Computed values

Calculations on Cs2Pd2TeSe4 (space group Fmmm) with DFT (r2SCAN) yield a volume of 31.9 Å³/atom.
Calculations on La4Rh7B4 (space group Cm) with DFT (PBE) yield a volume of 17.7 Å³/atom.